* AlGa4N3As2 (space group P1): PBEsol calculated electronic band gap 0.72 eV
* Y-Ni-Al compound YNi2Al2 (space group I4/mmm), (100) surface plane, 4.0 Å thin film: LDA vacuum work function 3.91 eV
* Ba2SiO2S2 (space group P21/m), (010) surface, 12.1 Å film: r²SCAN conduction band minimum below the vacuum level 1.88 eV
* SrYCuSe3 (strontium yttrium copper selenide) (space group Cmcm): r2SCAN+D3(BJ) ε(0) 14.6
* La-Co-Al-Sn compound La3CoAl3Sn2 (space group P-62m), (10-10) surface plane, 19.2 Å thin film: MACE-MPA-0 (machine-learned potential) surface energy 0.73 J/m²
* dimanganese arsenide (space group F-43m), (110) surface plane, 7.7 Å thin film: LDA (remark: doubtful) vacuum work function 4.74 eV
* La2Pd4Sn3Ge (lanthanum palladium tin germanide) (space group C222), zinc incorporated on the tin sublattice (Zn_Sn) (4-fold site), 1 out of 9: r²SCAN N(E) within ~0.4 eV of E_F 0.542 states/eV per atom
* LaAu3 (space group P63/mmc): PBEsol bulk modulus B_0 96 GPa
* TiV5S6 (titanium vanadium sulfide) (space group P-31m): LDA (remark: doubtful: it includes the strain energy of another functional's geometry) energy of mixing ΔE_mix (reference states: TiS and VS, both in space group P63/mmc) 6.311 meV atom⁻¹
* Sr-Ga-Bi compound Sr4GaBi (space group C2/c): PBEsol N(E) within ~0.4 eV of E_F 0.763 states/eV per atom
* FeMn4CoPt4 (space group Amm2): r²SCAN (remark: doubtful) energy of mixing ΔE_mix (reference states: FeCo5Pt4 and FeMn5Pt4, both in space group Amm2) -31.52 meV atom⁻¹
* La2YLuO6 (lanthanum yttrium lutetium oxide) (space group R3): MACE-MPA-0 (machine-learned potential) average volume per atom 15.9 Å³ per atom